Computed values

Compound  System  Method  Remark  Core-level Hf 4f7/2 binding energy (from the vacuum level, calibrated to one measured line) [eV]
bare amorphous HfO2  surface Hf atom (bonded to 5 O; 1.9 Å below the surface's top heavy atom; one of 3 alike)  HSE06 ΔSCF on r2SCAN+rVV10 geometries  its lab check passed, but had no case like this; one small patch, and a learned potential made the glass; its calibration, in a metal, may not carry over; less sure for a transition metal in a compound  21.94